| Compound | Space group | Theory | Result |
|---|---|---|---|
| AlGe2HTe | P3m1 | r2SCAN+rVV10 | holes' distance to the next band at their edge 0.00 eV; electrons' least distance to the next band, among the states near their edge 1.33 eV; holes' least distance to the next band, among the states near their edge 0.00 eV; mean hole mass within the layers 0.31 mₑ |
| orthorhombic HfSBr2 | #71 | r2SCAN+rVV10 | holes' distance to the next band at their edge 1.05 eV; electrons' least distance to the next band, among the states near their edge 0.87 eV; holes' least distance to the next band, among the states near their edge 0.63 eV; mean electron mass within the layers 0.58 mₑ |
| monoclinic FeGeSe2 | #7 | DFT-r2SCAN | holes' distance to the next band at their edge 0.82 eV; electrons' least distance to the next band, among the states near their edge 0.00 eV; holes' least distance to the next band, among the states near their edge 0.54 eV |
| alpha-HfNI | - | DFT-r2SCAN | holes' distance to the next band at their edge 0.25 eV; electrons' least distance to the next band, among the states near their edge 1.53 eV; holes' least distance to the next band, among the states near their edge 0.20 eV; mean electron mass within the layers in r2SCAN 0.31 mₑ |